Task: estimate the r2SCAN result for V_O+NH near the interface of amorphous Al2O3 on amorphous InGaZnO4 (0.2 Å into the amorphous InGaZnO4 from interface 1) (remark: one site in one model; the glass itself may hold the carrier; the passivant doesn't stay bonded at the defect; the defect moves or rebonds away from this site; includes a wider rearrangement of the stack; an unsure charge correction; the same calculation in HSE06 missed its lab check).
Answer: transition level above valence band of amorphous InGaZnO4 (+5/+3) 0.83 eV and transition level above valence band of amorphous InGaZnO4 (+3/0) 0.83 eV

Task: estimate the r2SCAN result for C on O's site near the interface of amorphous SiO2 on amorphous InGaZnO4 (2.2 Å into the amorphous InGaZnO4 from interface 2) (remark: one site in one model; one charge is only metastable; the glass itself may hold the carrier; includes a wider rearrangement of the stack; an unsure charge correction; the same calculation in HSE06 missed its lab check).
Answer: transition level above valence band of amorphous InGaZnO4 (+6/+4) 2.50 eV and transition level above valence band of amorphous InGaZnO4 (+6/+2) 2.05 eV